We ran r2SCAN meta-GGA on MnAu6Al [#139] and found that its unscreened free-electron (Drude) plasma energy is 6.89 eV, its minimum unscreened plasma energy over polarizations is 6.48 eV, its quasi-static Q_LSPR (−ε1/ε2) at 633 nm is 0.84, its solar absorptance of an opaque sample is 30 %, its T_lum (film thickness 10 nm) is 33 % and its width of the hyperbolic region is 0.00 eV.